formula	symmetry	method	result
monoclinic LiVO₂F₂	P2₁/c, no. 14	r2SCAN meta-GGA	nearest neighbours (V–O) 1.61 Å; nearest neighbours (V–F) 1.86 Å; nearest neighbours (Li–F) 1.90 Å
HgSnGeO5	C2/c	r2SCAN meta-GGA	nearest neighbours (Ge–O) 1.75 Å; nearest neighbours (Sn–O) 2.03 Å; nearest neighbours (Hg–O) 2.15 Å
C12H8Br2O4S2	C2/c	r2SCAN+rVV10	nearest neighbours (C–H) 1.09 Å; nearest neighbours (C–O) 1.35 Å; nearest neighbours (C–C) 1.37 Å; nearest neighbours (C–S) 1.72 Å; nearest neighbours (C–Br) 1.87 Å
hexagonal La₁₀RuAl₃	P6₃/mmc, no. 194	r2SCAN meta-GGA	nearest neighbours (La–Ru) 2.89 Å; nearest neighbours (La–Al) 3.23 Å
HfCuAuAl	F-43m	r2SCAN meta-GGA	nearest neighbours (Cu–Al) 2.77 Å; nearest neighbours (Hf–Au) 2.77 Å; nearest neighbours (Hf–Cu) 2.77 Å
monoclinic Rh₂Zn₃Ga₂	C2/m, no. 12	r2SCAN meta-GGA	nearest neighbours (Zn–Zn) 2.59 Å; nearest neighbours (Rh–Ga) 2.60 Å; nearest neighbours (Rh–Zn) 2.62 Å
monoclinic Ba₂Mg₃Ga₂	C2/m, no. 12	r2SCAN meta-GGA	nearest neighbours (Mg–Ga) 2.70 Å; nearest neighbours (Ba–Ga) 3.43 Å
Mg5Ag	P-62m	r2SCAN meta-GGA	nearest neighbours (Mg–Mg) 2.99 Å; nearest neighbours (Mg–Ag) 3.01 Å
tetragonal Mg₂Ni₂RhZn₅	P4/mbm, no. 127	r2SCAN meta-GGA	nearest neighbours (Ni–Zn) 2.38 Å; nearest neighbours (Mg–Ni) 2.51 Å; nearest neighbours (Rh–Zn) 2.64 Å
orthorhombic Hf₂ZnN	Cmcm, no. 63	r2SCAN meta-GGA	nearest neighbours (Hf–N) 2.19 Å; nearest neighbours (Zn–Zn) 2.55 Å
tetragonal TaB₂ (tantalum diboride)	I4₁/amd, no. 141	r2SCAN meta-GGA	nearest neighbours (B–B) 1.79 Å; nearest neighbours (Ta–B) 2.40 Å
orthorhombic KNa₂AlP₂	Ibam, no. 72	r2SCAN+rVV10	nearest neighbours (Al–P) 2.41 Å; nearest neighbours (Na–P) 2.80 Å; nearest neighbours (K–K) 3.09 Å
monoclinic Tl₄CeS₄	C2/m, no. 12	r2SCAN+rVV10	nearest neighbours (Ce–S) 2.70 Å; nearest neighbours (Tl–S) 2.89 Å
YPdAl3	Pnma	r2SCAN meta-GGA	nearest neighbours (Pd–Al) 2.43 Å; nearest neighbours (Y–Al) 3.07 Å
triclinic Fe₂Sn₁₃	P1̄, no. 2	r2SCAN meta-GGA	nearest neighbours (Fe–Sn) 2.46 Å; nearest neighbours (Sn–Sn) 2.89 Å
orthorhombic K₃Pd₂H₄	Cmcm, no. 63	r2SCAN meta-GGA	nearest neighbours (Pd–H) 1.79 Å; nearest neighbours (K–H) 2.74 Å
monoclinic Sr₆P₂ON	C2/m, no. 12	r2SCAN+rVV10	nearest neighbours (Sr–N) 2.51 Å; nearest neighbours (Sr–O) 2.54 Å; nearest neighbours (Sr–P) 3.06 Å
monoclinic Ca₄AlP	P2/c, no. 13	r2SCAN meta-GGA	nearest neighbours (Ca–P) 2.82 Å; nearest neighbours (Ca–Al) 3.17 Å
tetragonal V₃Cr₂	I4/mmm, no. 139	r2SCAN meta-GGA	nearest neighbours (V–Cr) 2.52 Å
MnPt2Se6	C2/m	r2SCAN+rVV10	nearest neighbours (Mn–Se) 2.49 Å; nearest neighbours (Pt–Se) 2.50 Å
orthorhombic Ca₃Ga₁₁	Immm, no. 71	r2SCAN meta-GGA	nearest neighbours (Ga–Ga) 2.52 Å; nearest neighbours (Ca–Ga) 3.13 Å
rhombohedral Y₂AgZn₁₆	R3m, no. 160	r2SCAN meta-GGA	nearest neighbours (Zn–Zn) 2.52 Å; nearest neighbours (Ag–Zn) 2.66 Å; nearest neighbours (Y–Zn) 3.02 Å; nearest neighbours (Y–Ag) 3.13 Å
tetragonal BaMg₉Ga₂	I4₁/amd, no. 141	r2SCAN meta-GGA	nearest neighbours (Mg–Ga) 2.89 Å; nearest neighbours (Ba–Mg) 3.75 Å
orthorhombic La₃PtZn₃	Imm2, no. 44	r2SCAN meta-GGA	nearest neighbours (Pt–Zn) 2.61 Å; nearest neighbours (Zn–Zn) 2.66 Å; nearest neighbours (La–Pt) 2.98 Å; nearest neighbours (La–Zn) 3.12 Å